DFT results

| compound | case | method | remark | equilibrium charge state with EF = E_VBM of GaN [e] | thermodynamically stable charge state at EF = E_CBM in GaN [e] |
|---|---|---|---|---|---|
| Al vacancy near the pseudomorphic Al₀.₅Ga₀.₅N/GaN(0001) interface | Al₀.₅Ga₀.₅N side of interface 2, which is the N-polar (000-1) face of GaN, 3.5 Å in, 4 N nearest neighbours | HSE06 | one site in one model; shallow levels aren't counted; the defect moves or rebonds away from this site | 3 | -3 |
| near-interface V_Ga at SiO₂/GaN(1-100) | 6.3-Å depth into GaN relative to interface 1, bonded to 4 N atoms | r2SCAN | one site in one model; shallow levels aren't counted; the defect moves or rebonds away from this site | 3 | -3 |
| carbon on the gallium site near the interface of Si₃N₄ on polar-face GaN | Si₃N₄/GaN interface 1, gallium-polar (0001) orientation of the GaN, 5.7 Å into the GaN | HISS | one site in one model; shallow levels aren't counted | 1 | 0.00 |
| an N vacancy with added H near the interface of Al2O3 on GaN(0001) | 6.2 Å into the GaN from interface 2, the N face, (000-1), of GaN against Al2O3 | HSE06 | one site in one model; shallow levels aren't counted; the passivant doesn't stay bonded at the defect | 2 | 0.00 |